At the DFT-LDA level, SC16 gallium(III) arsenide (Pa-3) (+3% biaxial strain in the (111) plane, other dimensions held) shows an E(ε) − E(0) of 18.94 meV per atom and an average in-plane stress (σ_xx + σ_yy)/2 (tensile > 0) of 4.630 GPa. At the non-SCC DFTB (tight binding) level, silicon dioxide (P2_13) (+1.2% uniaxial strain along [110]) shows an E(ε) − E(0) of -5.923 meV per atom and a uniaxial stress σ (positive in tension) of 1.073 GPa. At the PET-MAD-S 1.6 (machine-learned potential) level, Sc2GaN3 (P-3m1) (+1.2% biaxial strain in the (0001) plane) shows an E(ε) − E(0) of 4.865 meV per atom and an average in-plane stress (σ_xx + σ_yy)/2 (tensile > 0) of 5.982 GPa. At the revPBE level, wurtzite InP (P63mc) (+3% uniaxial strain along [0001]) shows an E(ε) − E(0) of 7.686 meV per atom and a uniaxial stress σ (positive in tension) of 2.952 GPa.